Calculated properties

Q: What does DD-r2SCANH with spin-orbit coupling give for BaCa2(AsO4)2 [R-3]?
A: The excess of the least direct gap over the band gap by DD-r2SCANH is 0.06 eV.

Q: What does DD-r2SCANH with spin-orbit coupling give for Mg3WN4 [Pmn21]?
A: The excess of the least direct gap over the band gap by DD-r2SCANH is 0.08 eV.

Task: estimate the DD-r2SCANH with spin-orbit coupling result for Mg3ZnTe4 [I-42m].
Answer: excess of the least direct gap over the band gap by DD-r2SCANH 0.00 eV

Task: estimate the DD-r2SCANH with spin-orbit coupling result for orthorhombic YAlO<sub>3</sub>.
Answer: excess of the least direct gap over the band gap by DD-r2SCANH 0.00 eV

Q: What does DD-r2SCANH with spin-orbit coupling give for ZrPtSn [F-43m]?
A: The excess of the least direct gap over the band gap by DD-r2SCANH is 0.96 eV.

Q: What does DD-r2SCANH with spin-orbit coupling give for Cu<sub>3</sub>PSe<sub>2</sub>S<sub>2</sub> [Pmn2<sub>1</sub>]?
A: The excess of the least direct gap over the band gap by DD-r2SCANH is 0.00 eV.

Q: What does DD-r2SCANH with spin-orbit coupling give for icosahedral boron arsenide (B<sub>6</sub>As)?
A: The excess of the least direct gap over the band gap by DD-r2SCANH is 0.16 eV.

Task: estimate the DD-r2SCANH with spin-orbit coupling result for Zr<sub>2</sub>SeS<sub>5</sub> [Pm].
Answer: excess of the least direct gap over the band gap by DD-r2SCANH 0.12 eV

Q: What does DD-r2SCANH with spin-orbit coupling give for In2AsP [P-4m2]?
A: The excess of the least direct gap over the band gap by DD-r2SCANH is 0.00 eV.

Task: estimate the DD-r2SCANH with spin-orbit coupling result for Cs2LiNbSe4 [Fddd].
Answer: excess of the least direct gap over the band gap by DD-r2SCANH 0.00 eV

Q: What does DD-r2SCANH with spin-orbit coupling give for BaZn2O3 [Cmc21]?
A: The excess of the least direct gap over the band gap by DD-r2SCANH is 0.00 eV.

Task: estimate the DD-r2SCANH with spin-orbit coupling result for Bi<sub>2</sub>O<sub>2</sub>S [I4/mmm].
Answer: excess of the least direct gap over the band gap by DD-r2SCANH 0.77 eV

Task: estimate the DD-r2SCANH with spin-orbit coupling result for ilmenite-type CaSnO<sub>3</sub>.
Answer: excess of the least direct gap over the band gap by DD-r2SCANH 0.27 eV

Task: estimate the DD-r2SCANH with spin-orbit coupling result for CuZn3InS5 [C2221].
Answer: excess of the least direct gap over the band gap by DD-r2SCANH 0.00 eV

Q: What does DD-r2SCANH with spin-orbit coupling give for CuPdSbS<sub>3</sub> [P2<sub>1</sub>2<sub>1</sub>2<sub>1</sub>]?
A: The excess of the least direct gap over the band gap by DD-r2SCANH is 0.02 eV.

Q: What does DD-r2SCANH with spin-orbit coupling give for SiSeS [P21/c]?
A: The excess of the least direct gap over the band gap by DD-r2SCANH is 0.08 eV.

Q: What does DD-r2SCANH with spin-orbit coupling give for Na<sub>3</sub>LaO<sub>3</sub> [Pm-3m]?
A: The excess of the least direct gap over the band gap by DD-r2SCANH is 0.00 eV.

Q: What does DD-r2SCANH with spin-orbit coupling give for γ-PbGe<sub>4</sub>O<sub>9</sub>?
A: The excess of the least direct gap over the band gap by DD-r2SCANH is 0.13 eV.

Task: estimate the DD-r2SCANH with spin-orbit coupling result for Ba<sub>3</sub>NbAs<sub>3</sub>O [Pnma].
Answer: excess of the least direct gap over the band gap by DD-r2SCANH 0.04 eV

Task: estimate the DD-r2SCANH with spin-orbit coupling result for Bi<sub>4</sub>O<sub>5</sub>I<sub>2</sub> [P2<sub>1</sub>/c].
Answer: excess of the least direct gap over the band gap by DD-r2SCANH 0.18 eV

Q: What does DD-r2SCANH with spin-orbit coupling give for Ca<sub>3</sub>AlAs<sub>3</sub> [Pnma]?
A: The excess of the least direct gap over the band gap by DD-r2SCANH is 0.00 eV.

Q: What does DD-r2SCANH with spin-orbit coupling give for CuGa<sub>2</sub>AsSe<sub>2</sub> [I-4m2]?
A: The excess of the least direct gap over the band gap by DD-r2SCANH is 0.00 eV.

Task: estimate the DD-r2SCANH with spin-orbit coupling result for BaSiTeO6 [P312].
Answer: excess of the least direct gap over the band gap by DD-r2SCANH 0.21 eV

Q: What does DD-r2SCANH with spin-orbit coupling give for AgV3O8 [P21/m]?
A: The excess of the least direct gap over the band gap by DD-r2SCANH is 0.04 eV.